DFT results

[LAK on r²SCAN geometries] a-InGaZnO4, O atom (bonded to 2 Ga and 1 Zn; 3.74 Å from the defect) at an O vacancy holding one H (charge +1; as H on metal; the missing O was bonded to 2 Ga and 1 Zn; nearest metals Ga at 1.8 Å, Zn at 1.8 Å, Ga at 2.9 Å, Zn at 3.8 Å and Ga at 3.9 Å) (remark: such values missed their lab check; a learned potential made the glass): oxygen-17 quadrupolar coupling C_Q = 4.12 MHz